We ran DFT-HSE06 on HgMn3STe3 in C2 and found that its largest atomic spin magnetic moment is 4.384 Bohr magnetons. When Rb4RuO4 in C2/m (shear strain of +2.25% between the [100] and [010] directions) is calculated with SCAN+rVV10, the largest atomic spin magnetic moment is 1.326 Bohr magnetons. When ilmenite-type NaMnCl3 (under biaxial strain of +3% in the (11-20) plane, other dimensions fixed) is calculated with DFT-r2SCAN, the largest atomic spin magnetic moment is 4.593 Bohr magnetons, the E(ε) − E(0) is 8.316 meV/atom and the average in-plane stress (σ_xx + σ_yy)/2 (tensile > 0) is 1.775 GPa. When Cs4IrO4 in C2/m is calculated with TASK, the largest atomic spin magnetic moment is 1.740 Bohr magnetons. When Cs2PuCl6 in P-3m1 (+2.4% (11-20) biaxial strain) is calculated with DFT-PBEsol, the largest atomic spin magnetic moment is 3.956 Bohr magnetons, the E(ε) − E(0) is 2.550 meV/atom and the average in-plane stress (σ_xx + σ_yy)/2 (tensile > 0) is 0.507 GPa. When Fe2Ga2S5 in P-3m1 (-1.2% strain applied along the [11-20] axis) is calculated with DFT-r2SCAN (remark: not the ground state), the largest atomic spin magnetic moment is 3.556 Bohr magnetons. We ran DFT-HSE06 on Ag2FeBr4 in Cmmm and found that its largest atomic spin magnetic moment is 3.724 Bohr magnetons. When EuAgTeF in P4/nmm is calculated with BEEF-vdW, the largest atomic spin magnetic moment is 6.683 Bohr magnetons. We ran HISS on CoSnCl5F in P1 (at a pressure of 2 GPa) and found that its largest atomic spin magnetic moment is 2.705 Bohr magnetons. We ran HSEsol on MoTeS4 in P2/m (+3% biaxial strain in the (100) plane, other dimensions held) and found that its largest atomic spin magnetic moment is 1.882 Bohr magnetons. We ran DFT-HSE06 on CdCrF6 in R-3 and found that its largest atomic spin magnetic moment is 1.735 Bohr magnetons. We ran DFT-r2SCAN on EuMnSbF in Pmmn (at a pressure of 3 GPa) and found that its largest atomic spin magnetic moment is 6.772 Bohr magnetons.